Simulation summary

- CeRuIn2 in Cmcm: DFT-r2SCAN interband ε2 (0.5 eV) 37, interband ε2 (0.75 eV) 26, interband ε2 (1 eV) 29, interband ε2 (1.25 eV) 25, interband ε2 (1.5 eV) 25, interband ε2 (2 eV) 22
- CuAsOSe in P2$_1$: DFT-r2SCAN elastic constant (C46) 5.2 GPa
- CsFeMo2O8 in P-3m1: r2SCAN+U shifted to the HSE06 gap refractive index at long wavelengths 1.87, electronic permittivity 3.50, refractive index at 589 nm 1.93, birefringence at long wavelengths 0.009, birefringence at 589 nm 0.005, Abbe number 21
- Te$_7$O$_6$F$_{30}$ in P-1: r2SCAN+rVV10 electrons per atom (filled shells, F 2p) 5.5, band centre from the valence band top (filled shells, F 2p) -2.53 eV